formula & system & theory & remark & result \\
\hline
low-density a-InGaZnO4 model with ρ = 5.53 g·cm⁻³ & Zn atom (bonded to 5 O at 1.97 to 2.42 Å), defect-free quenched configuration #1 & HSE06 on r²SCAN geometries & such values missed their lab check; a learned potential made the glass & C_Q(⁶⁷Zn) 16.5 MHz \\
a-In–Ga–Zn–O with cation ratio In:Ga:Zn = 1:1:4 & Zn atom (bonded to 4 O; to 5 O without the defect; 2.54 Å from the defect) at interstitial H (charge -1; as H on metal; nearest metals Ga at 1.5 Å, In at 2.3 Å, Zn at 2.5 Å, Zn at 2.5 Å and Zn at 3.1 Å) & LAK on r²SCAN geometries & such values missed their lab check; a learned potential made the glass; usually not the lowest form at this charge; includes a lasting rearrangement of the glass & C_Q(⁶⁷Zn) 36.6 MHz \\
a-In–Ga–Zn–O with cation ratio In:Ga:Zn = 5:1:3 & Zn atom (bonded to 4 O; 3.92 Å from the defect) at an O vacancy (charge 0; the missing O was bonded to 2 In, 1 Ga and 1 Zn; nearest metals Ga at 1.7 Å, Zn at 1.7 Å, In at 2.5 Å, In at 3.0 Å and Ga at 3.5 Å) & LAK on r²SCAN geometries & such values missed their lab check; a learned potential made the glass & C_Q(⁶⁷Zn) 21.0 MHz \\
a-In–Ga–Zn–O with cation ratio In:Ga:Zn = 3:1:1 & Zn atom (neighbours O at 1.89, 1.91 and 1.97 Å; nearest metal In at 2.92 Å; 2.59 Å from the defect) at an O vacancy (charge +2; the missing O was bonded to 1 In and 3 Zn; nearest metals Zn at 2.2 Å, Zn at 2.6 Å, In at 2.7 Å, Zn at 2.7 Å and Zn at 3.3 Å) & r2SCAN & such values missed their lab check; a learned potential made the glass & C_Q(⁶⁷Zn) 47.1 MHz; EFG asymmetry parameter η 0.50 \\
amorphous indium zinc oxide with an atomic In:Zn ratio of 1:2 & Zn atom (bonded to 4 O; 3.63 Å from the defect) at an O vacancy holding one H (charge -1; as H on metal; the missing O was bonded to 2 In and 2 Zn; nearest metals Zn at 1.9 Å, Zn at 2.0 Å, In at 2.2 Å, In at 2.4 Å and Zn at 3.3 Å) & LAK on r²SCAN geometries & such values missed their lab check; a learned potential made the glass; it may ionize in a larger cell; metals trap two of the electrons, and in HSE06 such forms are almost never as stable as charge +1 & C_Q(⁶⁷Zn) 22.0 MHz \\
a-In–Ga–Zn–O with cation ratio In:Ga:Zn = 5:1:6 & Zn atom (bonded to 4 O; 2.63 Å from the defect) at interstitial H (charge +1; as a hydroxyl; nearest metals Zn at 2.3 Å, In at 2.4 Å, In at 2.5 Å, Zn at 2.6 Å and In at 3.0 Å) & r2SCAN & such values missed their lab check; a learned potential made the glass & C_Q(⁶⁷Zn) 26.9 MHz; EFG asymmetry parameter η 0.89 \\
amorphous In-Ga-Zn oxide (In:Ga:Zn = 4:2:3) & Zn atom (bonded to 4 O at 1.91 to 2.17 Å), defect-free, quenched sample 1 & r2SCAN & such values missed their lab check; a learned potential made the glass & C_Q(⁶⁷Zn) -20.6 MHz; EFG asymmetry parameter η 0.86 \\
a-In–Ga–Zn–O with cation ratio In:Ga:Zn = 10:1:1 & Zn atom (bonded to 4 O; 2.52 Å from the defect) at interstitial H (charge -1; as a hydroxyl; nearest metals Zn at 2.5 Å, In at 2.6 Å, In at 2.6 Å, In at 3.0 Å and In at 3.3 Å) & r2SCAN & such values missed their lab check; a learned potential made the glass; it may ionize in a larger cell; metals trap two of the electrons, and in HSE06 such forms are almost never as stable as charge +1 & C_Q(⁶⁷Zn) 35.4 MHz; EFG asymmetry parameter η 0.77 \\
amorphous In-Ga-Zn oxide (In:Ga:Zn = 3:1:2) & Zn atom (bonded to 4 O; 3.67 Å from the defect) at interstitial H (charge -1; as a hydroxyl; nearest metals In at 2.6 Å, In at 2.7 Å, In at 3.0 Å, In at 3.0 Å and In at 3.1 Å) & LAK on r²SCAN geometries & such values missed their lab check; a learned potential made the glass; the structure isn't a minimum in HSE06; it may ionize in a larger cell; metals trap two of the electrons, and in HSE06 such forms are almost never as stable as charge +1; includes a lasting rearrangement of the glass & C_Q(⁶⁷Zn) 32.6 MHz \\
amorphous Ga-Zn oxide (Ga:Zn = 5:1) & Zn atom (bonded to 4 O at 1.94 to 2.04 Å), defect-free, quenched sample 2 & r2SCAN & such values missed their lab check; a learned potential made the glass & C_Q(⁶⁷Zn) -16.3 MHz; EFG asymmetry parameter η 0.87 \\
a-In–Ga–Zn–O with cation ratio In:Ga:Zn = 1:3:6 & Zn atom (bonded to 4 O; 3.23 Å from the defect) at interstitial H (charge -1; as a hydroxyl; nearest metals Zn at 2.4 Å, Ga at 2.4 Å, Zn at 2.6 Å, Ga at 2.9 Å and Zn at 3.2 Å) & LAK on r²SCAN geometries & such values missed their lab check; a learned potential made the glass; it may ionize in a larger cell; metals trap two of the electrons, and in HSE06 such forms are almost never as stable as charge +1 & C_Q(⁶⁷Zn) 28.7 MHz \\
amorphous indium zinc oxide with an atomic In:Zn ratio of 1:5 & Zn atom (neighbours O at 1.94, 1.95, 1.96 and 2.09 Å; nearest metal Zn at 2.91 Å; 2.46 Å from the defect) at interstitial H (charge +1; as a hydroxyl; nearest metals Zn at 2.4 Å, Zn at 2.5 Å, Zn at 2.5 Å, Zn at 2.6 Å and Zn at 2.7 Å) & LAK on r²SCAN geometries & such values missed their lab check; a learned potential made the glass; includes a lasting rearrangement of the glass & C_Q(⁶⁷Zn) 17.7 MHz; EFG asymmetry parameter η 0.14 \\
amorphous gallium zinc oxide with an atomic Ga:Zn ratio of 1:5 & Zn atom (bonded to 4 O; 3.73 Å from the defect) at an O vacancy (charge +2; the missing O was bonded to 4 Zn; nearest metals Zn at 2.3 Å, Zn at 2.7 Å, Zn at 2.8 Å, Zn at 3.4 Å and Zn at 3.7 Å) & r2SCAN & such values missed their lab check; a learned potential made the glass & C_Q(⁶⁷Zn) 20.4 MHz; EFG asymmetry parameter η 0.69 \\
amorphous Ga-Zn oxide (Ga:Zn = 1:1) & Zn atom (bonded to 4 O; 2.40 Å from the defect) at interstitial H (charge +1; as a hydroxyl; nearest metals Zn at 2.4 Å, Zn at 2.4 Å, Zn at 2.5 Å, Ga at 2.6 Å and Ga at 2.7 Å) & LAK on r²SCAN geometries & such values missed their lab check; a learned potential made the glass; includes a lasting rearrangement of the glass & C_Q(⁶⁷Zn) -15.2 MHz \\
a-In–Ga–Zn–O with cation ratio In:Ga:Zn = 2:1:2 & Zn atom (bonded to 4 O at 1.93 to 1.97 Å), defect-free quenched configuration #3 & LAK on r²SCAN geometries & such values missed their lab check; a learned potential made the glass & C_Q(⁶⁷Zn) 16.9 MHz \\
amorphous indium zinc oxide with an atomic In:Zn ratio of 1:1 & Zn atom (bonded to 4 O at 1.92 to 2.09 Å), defect-free quenched configuration #4 & r²SCAN with semicore states & such values missed their lab check; a learned potential made the glass & C_Q(⁶⁷Zn) -23.7 MHz \\
amorphous In-Ga-Zn oxide (In:Ga:Zn = 1:3:2) & Zn atom (bonded to 5 O; to 4 O without the defect; 3.42 Å from the defect) at an O vacancy (charge +2; the missing O was bonded to 1 In and 2 Ga; nearest metals Ga at 2.3 Å, In at 2.3 Å, Ga at 2.8 Å, Ga at 3.2 Å and Ga at 3.2 Å) & r2SCAN & such values missed their lab check; a learned potential made the glass & C_Q(⁶⁷Zn) 17.7 MHz; EFG asymmetry parameter η 0.56 \\
amorphous indium zinc oxide with an atomic In:Zn ratio of 1:3 & Zn atom (bonded to 4 O; to 5 O without the defect; 2.65 Å from the defect) at an O vacancy holding one H (charge -1; as H on metal; the missing O was bonded to 1 In and 3 Zn; nearest metals Zn at 1.5 Å, Zn at 1.7 Å, Zn at 1.8 Å, Zn at 2.6 Å and Zn at 2.9 Å) & LAK on r²SCAN geometries & such values missed their lab check; a learned potential made the glass; metals trap two of the electrons, and in HSE06 such forms are almost never as stable as charge +1 & C_Q(⁶⁷Zn) 19.9 MHz \\
a-In–Ga–Zn–O with cation ratio In:Ga:Zn = 2:1:1 & Zn atom (bonded to 5 O; to 4 O without the defect; 3.60 Å from the defect) at an O vacancy holding one H (charge -1; as H on metal; the missing O was bonded to 3 In and 1 Zn; nearest metals In at 2.0 Å, In at 2.1 Å, Zn at 2.3 Å, In at 2.5 Å and Zn at 3.3 Å) & r2SCAN & such values missed their lab check; a learned potential made the glass; it may ionize in a larger cell; metals trap two of the electrons, and in HSE06 such forms are almost never as stable as charge +1; includes a lasting rearrangement of the glass & C_Q(⁶⁷Zn) 20.7 MHz; EFG asymmetry parameter η 0.64 \\
a-In–Ga–Zn–O with cation ratio In:Ga:Zn = 1:1:2 & Zn atom (bonded to 4 O; 3.66 Å from the defect) at interstitial H (charge +1; as a hydroxyl; nearest metals Zn at 2.3 Å, In at 2.5 Å, Zn at 2.6 Å, In at 2.7 Å and Zn at 3.2 Å) & LAK on r²SCAN geometries & such values missed their lab check; a learned potential made the glass & C_Q(⁶⁷Zn) 31.7 MHz \\